HfTiCSb (P-3m1) | r²SCAN | centroid of the occupied Sb 5s PDOS (E_F = 0): -10.03 eV | Sb 5p PDOS per atom integrated over occupied states: 3.5 | centroid of the occupied Sb 5p PDOS (E_F = 0): -3.70 eV
La6BiP2Se3 (C2/m, #12) | r2SCAN+rVV10 | centroid of the occupied Bi 6p PDOS (E_F = 0): -2.20 eV | P 3p PDOS per atom integrated over occupied states: 3.8 | centroid of the occupied P 3p PDOS (E_F = 0): -2.66 eV | Se 4p PDOS per atom integrated over occupied states: 4.5 | centroid of the occupied Se 4p PDOS (E_F = 0): -4.16 eV
Zr2SiAs3 (P-4m2) | r²SCAN | centroid of the occupied As 4p PDOS (E_F = 0): -3.12 eV
Y4ZnC2S (P-6m2, #187) | r²SCAN | centroid of the occupied S 3p PDOS (E_F = 0): -3.90 eV
U2ScB6C3 (P6/mmm, #191) | r²SCAN | centroid of the occupied B 2p PDOS (E_F = 0): -5.11 eV | C 2p PDOS per atom integrated over occupied states: 3.1 | centroid of the occupied C 2p PDOS (E_F = 0): -5.26 eV
YbPtSb (F-43m, #216) | r²SCAN | centroid of the occupied Sb 5s PDOS (E_F = 0): -9.52 eV | Sb 5p PDOS per atom integrated over occupied states: 3.4 | centroid of the occupied Sb 5p PDOS (E_F = 0): -2.89 eV
K3Cu2PuCl9 (C2/m) | r2SCAN+U+rVV10 | centroid of the occupied Pu 5f PDOS (E_F = 0): -1.46 eV | Cl 3p PDOS per atom integrated over occupied states: 5.5 | centroid of the occupied Cl 3p PDOS (E_F = 0): -3.46 eV
Y6GaSe3S2 (C2/m, #12) | r²SCAN | centroid of the occupied Se 4p PDOS (E_F = 0): -4.86 eV | S 3p PDOS per atom integrated over occupied states: 4.7 | centroid of the occupied S 3p PDOS (E_F = 0): -5.37 eV
Y4SiBiSe2 (P2/m) | r2SCAN+rVV10 | centroid of the occupied Bi 6p PDOS (E_F = 0): -2.70 eV | Se 4p PDOS per atom integrated over occupied states: 4.7 | centroid of the occupied Se 4p PDOS (E_F = 0): -4.67 eV
In2BiTe (Cmcm, #63) | r2SCAN+rVV10 | centroid of the occupied Bi 6p PDOS (E_F = 0): -2.62 eV | Te 5s PDOS per atom integrated over occupied states: 1.7 | centroid of the occupied Te 5s PDOS (E_F = 0): -11.43 eV | Te 5p PDOS per atom integrated over occupied states: 4.3 | centroid of the occupied Te 5p PDOS (E_F = 0): -2.92 eV
PaMn2Si2C (P4/mmm, #123) | r²SCAN | centroid of the occupied Si 3p PDOS (E_F = 0): -3.87 eV | C 2p PDOS per atom integrated over occupied states: 3.3 | centroid of the occupied C 2p PDOS (E_F = 0): -4.22 eV
La6Ge2SiSe3 (C2/m) | r2SCAN+rVV10 | centroid of the occupied Ge 4p PDOS (E_F = 0): -0.80 eV | Si 3p PDOS per atom integrated over occupied states: 3.1 | centroid of the occupied Si 3p PDOS (E_F = 0): -0.79 eV | Se 4p PDOS per atom integrated over occupied states: 4.6 | centroid of the occupied Se 4p PDOS (E_F = 0): -3.41 eV
La5SbTe5 (C2/m, #12) | r2SCAN+rVV10 | centroid of the occupied Sb 5p PDOS (E_F = 0): -2.49 eV | Te 5s PDOS per atom integrated over occupied states: 1.6 | centroid of the occupied Te 5s PDOS (E_F = 0): -11.63 eV | Te 5p PDOS per atom integrated over occupied states: 4.5 | centroid of the occupied Te 5p PDOS (E_F = 0): -3.30 eV
K2Tl2Te2Se (C2/m, #12) | r2SCAN+rVV10 | centroid of the occupied Te 5s PDOS (E_F = 0): -10.76 eV | Te 5p PDOS per atom integrated over occupied states: 4.6 | centroid of the occupied Te 5p PDOS (E_F = 0): -2.00 eV | Se 4p PDOS per atom integrated over occupied states: 4.8 | centroid of the occupied Se 4p PDOS (E_F = 0): -2.09 eV
In3Te (P63/mmc, #194) | r2SCAN+rVV10 | centroid of the occupied Te 5p PDOS (E_F = 0): -2.98 eV
ScHf3C2Se2 (P3m1, #156) | r²SCAN | centroid of the occupied Se 4p PDOS (E_F = 0): -4.60 eV
La6Sb3As2Te (C2/m) | r2SCAN+rVV10 | centroid of the occupied Te 5s PDOS (E_F = 0): -11.90 eV | Te 5p PDOS per atom integrated over occupied states: 4.4 | centroid of the occupied Te 5p PDOS (E_F = 0): -3.68 eV
Y5Te5Se2 (C2/m, #12) | r2SCAN+rVV10 | centroid of the occupied Se 4p PDOS (E_F = 0): -4.09 eV
SrGaAs (Pnma, #62) | r2SCAN+rVV10 | centroid of the occupied As 4p PDOS (E_F = 0): -2.69 eV
K2ScPaTe4 (P2/m, #10) | r2SCAN+rVV10 | centroid of the occupied Pa 5f PDOS (E_F = 0): -0.88 eV | Te 5s PDOS per atom integrated over occupied states: 1.7 | centroid of the occupied Te 5s PDOS (E_F = 0): -11.62 eV | Te 5p PDOS per atom integrated over occupied states: 4.7 | centroid of the occupied Te 5p PDOS (E_F = 0): -3.24 eV
Ge3Te4 (C2/m, #12) | r2SCAN+rVV10 | centroid of the occupied Te 5p PDOS (E_F = 0): -2.69 eV
La2ScZrSb4 (P2/m, #10) | r2SCAN+rVV10 | centroid of the occupied Zr 4d PDOS (E_F = 0): -2.58 eV | Sb 5s PDOS per atom integrated over occupied states: 1.5 | centroid of the occupied Sb 5s PDOS (E_F = 0): -9.40 eV | Sb 5p PDOS per atom integrated over occupied states: 3.8 | centroid of the occupied Sb 5p PDOS (E_F = 0): -2.64 eV
InCr2Te4 (Fd-3m, #227) | r2SCAN+rVV10 | centroid of the occupied Te 5s PDOS (E_F = 0): -11.83 eV | Te 5p PDOS per atom integrated over occupied states: 4.5 | centroid of the occupied Te 5p PDOS (E_F = 0): -3.40 eV
CaAg2SnSe4 (Imma, #74) | r²SCAN | centroid of the occupied Se 4p PDOS (E_F = 0): -2.49 eV